Computed values

Calculations on CuInTiSe3 (space group Cmcm, #63) with r²SCAN yield a dNN(Cu–Se) of 2.37 Å, a dNN(Ti–Se) of 2.61 Å and a dNN(In–Se) of 3.19 Å.